Within r2SCAN+rVV10, the etch step (*Si)2SiF2 + HCl(g) → (*Si)SiClF2 + *SiH (HCl breaking the Si-Si back bond; once the site has reacted with 1 HF) on Si(100)-(2×1):H with one H on each dimer atom (1.18 nm² surface cell) is found to have a d_Si-Cl (new bond, product) of 2.04 Å and a d_Si-H (new bond, product) of 1.49 Å. The etch step (*O)3Si(OH) + HCl(g) → (*O)3SiCl + H2O(g) (HCl replacing OH) on α-quartz SiO2(10-10) with 7.6 vicinal silanols per nm² (1.31 nm² cell) was studied in r2SCAN+rVV10, where its equilibrium length of the product's new Si-Cl bond equals 2.03 Å.